{"formula": "intermetallic VW3", "sg": "No. 225", "case": "neutral W-on-vanadium antisite defect, W-rich environment, 32 atoms per supercell", "xc": "PET-MAD-S 1.6 (machine-learned potential)", "energy of formation [eV]": -0.04}
{"formula": "MgHgSe2 (magnesium mercury selenide)", "sg": "No. 8", "case": "(010)-oriented surface, 10.7 Å slab", "xc": "HSE06", "calculated energy band gap [eV]": 2.17}
{"formula": "PdAl2", "case": "(110) film, about 15 Å thick, with Cd for the outermost Al", "xc": "PBEsol", "remark": "doubtful", "density of electronic states g(E) within roughly 0.2 eV on either side of the Fermi level [states/eV per atom]": 0.420}
{"formula": "Co2Al3Si (cobalt aluminum silicide)", "sg": "No. 227", "case": "neutral interstitial C atom, 24-atom supercell, elemental reference states", "xc": "HSE06", "remark": "doubtful: it includes the strain energy of another functional's geometry", "energy of formation [eV]": 2.96}
{"formula": "TaVSi (tantalum vanadium silicide)", "sg": "No. 129", "xc": "r2SCAN+SOC", "heat of formation [eV atom⁻¹]": -0.63}
{"formula": "Cs2MgI4 (cesium magnesium iodide)", "sg": "No. 139", "case": "(100)-oriented surface, 14.5 Å slab", "xc": "TASK", "ionization potential [eV]": 5.37}
{"formula": "LaSe2 (lanthanum selenide)", "sg": "No. 12", "case": "Sb on the Se site (next to 4 La and 1 Se), 1 out of 16", "xc": "r2SCAN", "net spin magnetic moment per cell [μ_B]": 1, "maximum spin magnetic moment on a single atom [μ_B]": 0.260}
{"formula": "PbSnSTe", "sg": "P1", "case": "Bi substituting for Te (next to 2 Pb and 4 Sn), 1 in 8", "xc": "PBEsol", "substitution energy [eV]": 1.24}